{"formula": "LaGa2Al4", "sg": "No. 65", "case": "(100) surface, 10.6 Å film", "xc": "r2SCAN", "surface energy γ [J m-2]": 0.90}
{"formula": "Cd5ZnS3Te3", "sg": "No. 8", "xc": "r2SCAN", "calculated maximum gap around the Fermi energy [eV]": 1.099, "calculated energy of the lowest unoccupied state relative to the highest occupied state [eV]": 1.099}